Simulation summary

α-cristobalite SiO2(101) with 4.9 single silanols per nm², reaction Ga-O-H* + Ti(OMe)4 → Ga-O-Ti(OMe)3* + MeOH (next cycle's ligand exchange; following O-H* + GaMe3 → O-GaMe2* + CH4 and then O-GaMe2* + H2O → O-GaMe(OH)* + CH4 and then O-GaMe(OH)* + H2O → O-Ga(OH)2* + CH4; the grafted Ga is bonded to one O and one OH of the surface), 1.63 nm² cell by rev-vdW-DF2//r²SCAN+rVV10 (remark: not checked against measurements; includes a rearrangement of the surface; other bonds change too; the reference surface relaxed to a lower form; the starting fragment isn't quite the equation's) -> adsorption energy before reaction (negative if bound) -1.37 eV
Ge(111):H (1 H per top Ge), etch step (*Ge)SiH(OH)2 + HF(g) → *GeH + SiHF(OH)2(g) (HF breaking the last Si-Ge back bond), 1.25 nm² cell by rev-vdW-DF2//r²SCAN+rVV10 (remark: not checked against measurements) -> adsorption energy before reaction (negative if bound) -0.45 eV, reaction energy (from the separated reactants to the separated products) -1.08 eV, reaction energy (from the separated reactants to the adsorbed products, before desorption) -1.25 eV, desorption energy of the gaseous product 0.17 eV